First-principles data

Formula & Symmetry & Functional & Result \\
\hline
ZrTi5Co4 & P4/mmm & DFT-r2SCAN & average QTAIM charge of Zr -0.09 e; average QTAIM charge of Ti 1.12 e; average QTAIM charge of Co -1.37 e \\
La1 P2 Rh3 & #12 & DFT-r2SCAN & average QTAIM charge of La 1.60 e; average QTAIM charge of Rh -0.25 e; average QTAIM charge of P -0.42 e \\
Cr2 P3 Ti1 & #6 & DFT-r2SCAN & average QTAIM charge of Ti 1.52 e; average QTAIM charge of Cr 1.06 e; average QTAIM charge of P -1.21 e \\
La1 Pu1 Se4 Tl2 & #10 & r2SCAN+rVV10 & average QTAIM charge of Tl 0.56 e; average QTAIM charge of La 1.82 e; average QTAIM charge of Pu 1.72 e; average QTAIM charge of Se -1.17 e \\
SrVO(PO4) & C2/c & r2SCAN+U & average QTAIM charge of Sr 1.67 e; average QTAIM charge of V 1.96 e; average QTAIM charge of P 3.86 e; average QTAIM charge of O -1.50 e \\
ZrWMoO8 & R3 & DFT-r2SCAN & average QTAIM charge of Zr 2.78 e; average QTAIM charge of W 3.05 e; average QTAIM charge of Mo 2.82 e; average QTAIM charge of O -1.08 e \\
Ca1 Cu1 Ge1 Si2 Sr1 & #69 & DFT-r2SCAN & average QTAIM charge of Sr 1.38 e; average QTAIM charge of Ca 1.41 e; average QTAIM charge of Cu -0.51 e; average QTAIM charge of Ge -1.04 e; average QTAIM charge of Si -0.62 e \\
Dy1 Pt2 Si2 & #139 & DFT-r2SCAN & average QTAIM charge of Dy 1.71 e; average QTAIM charge of Pt -1.35 e; average QTAIM charge of Si 0.50 e \\
Ba1 Fe4 Mn2 O11 & #9 & r2SCAN+U & average QTAIM charge of Ba 1.61 e; average QTAIM charge of Mn 2.00 e; average QTAIM charge of Fe 1.90 e; average QTAIM charge of O -1.20 e \\
Pu1 Sb1 Se4 Tl2 & #10 & r2SCAN+rVV10 & average QTAIM charge of Tl 0.55 e; average QTAIM charge of Pu 1.70 e; average QTAIM charge of Sb 1.04 e; average QTAIM charge of Se -0.96 e \\
KAg2 & P63/mmc & DFT-r2SCAN & average QTAIM charge of K 0.71 e; average QTAIM charge of Ag -0.36 e \\
Bi2 Eu3 Na3 Sb1 & #189 & r2SCAN+rVV10 & average QTAIM charge of Na 0.77 e; average QTAIM charge of Eu 1.24 e; average QTAIM charge of Bi -1.96 e; average QTAIM charge of Sb -2.10 e \\
Cr3 Mn1 & #123 & DFT-r2SCAN & average QTAIM charge of Cr 0.04 e; average QTAIM charge of Mn -0.12 e \\
Ga2 Ir1 Mg6 & #189 & DFT-r2SCAN & average QTAIM charge of Mg 1.48 e; average QTAIM charge of Ir -4.07 e; average QTAIM charge of Ga -2.41 e \\
Ni2MnIrO8 & Cmmm & r2SCAN+U & average QTAIM charge of Ni 1.48 e; average QTAIM charge of Mn 2.05 e; average QTAIM charge of Ir 2.33 e; average QTAIM charge of O -0.92 e \\
bixbyite Lu2O3 & - & DFT-r2SCAN & average QTAIM charge of Lu 2.18 e; average QTAIM charge of O -1.45 e \\
MgGaRhO4 & P4122 & DFT-r2SCAN & average QTAIM charge of Mg 1.76 e; average QTAIM charge of Ga 1.92 e; average QTAIM charge of Rh 1.35 e; average QTAIM charge of O -1.26 e \\
Zn2Al3 & C2/m & DFT-r2SCAN & average QTAIM charge of Zn -0.44 e; average QTAIM charge of Al 0.29 e \\
Br8 Ce1 Na1 Sn2 & #10 & r2SCAN+U & average QTAIM charge of Na 0.88 e; average QTAIM charge of Ce 2.00 e; average QTAIM charge of Sn 1.23 e; average QTAIM charge of Br -0.67 e \\
Cu1 Ga2 O10 Se3 & #53 & r2SCAN+U & average QTAIM charge of Cu 1.29 e; average QTAIM charge of Ga 2.04 e; average QTAIM charge of Se 2.11 e; average QTAIM charge of O -1.17 e \\
B4 Cr3 Si1 & #47 & DFT-r2SCAN & average QTAIM charge of Cr 0.85 e; average QTAIM charge of Si 0.52 e; average QTAIM charge of B -0.77 e \\
Al4 Ca2 Cu1 Ir1 & #38 & DFT-r2SCAN & average QTAIM charge of Ca 1.36 e; average QTAIM charge of Ir -4.24 e; average QTAIM charge of Cu -2.51 e; average QTAIM charge of Al 1.01 e \\
Zr3GaC2 & P63/mmc & DFT-r2SCAN & average QTAIM charge of Zr 1.78 e; average QTAIM charge of Ga -1.10 e; average QTAIM charge of C -2.12 e \\
La6 Pd1 Sn2 & #189 & DFT-r2SCAN & average QTAIM charge of La 0.96 e; average QTAIM charge of Pd -1.99 e; average QTAIM charge of Sn -1.88 e \\
melilite-type Pb2ZnSi2O7 & - & DFT-r2SCAN & average QTAIM charge of Pb 1.47 e; average QTAIM charge of Zn 1.36 e; average QTAIM charge of Si 3.31 e; average QTAIM charge of O -1.56 e \\
Hf1 Sb1 Zr1 & #139 & DFT-r2SCAN & average QTAIM charge of Hf 1.12 e; average QTAIM charge of Zr 0.71 e; average QTAIM charge of Sb -1.84 e \\
Ge1 Se1 Te1 & #71 & r2SCAN+rVV10 & average QTAIM charge of Ge 0.69 e; average QTAIM charge of Te -0.13 e; average QTAIM charge of Se -0.56 e \\
FeBr2 & C2/m & r2SCAN+U+rVV10 & average QTAIM charge of Fe 1.24 e; average QTAIM charge of Br -0.62 e \\
Ca3 Rh3 Si2 & #62 & DFT-r2SCAN & average QTAIM charge of Ca 1.35 e; average QTAIM charge of Rh -1.49 e; average QTAIM charge of Si 0.21 e \\
Pa1 Po3 Rb1 & #194 & r2SCAN+rVV10 & average QTAIM charge of Rb 0.83 e; average QTAIM charge of Pa 1.71 e; average QTAIM charge of Po -0.85 e \\
Ag1 Au1 Pt1 & #12 & DFT-r2SCAN & average QTAIM charge of Pt -0.20 e; average QTAIM charge of Ag 0.28 e; average QTAIM charge of Au -0.08 e \\
Br6 Ce2 Na1 & #162 & r2SCAN+U & average QTAIM charge of Na 0.89 e; average QTAIM charge of Ce 1.81 e; average QTAIM charge of Br -0.75 e \\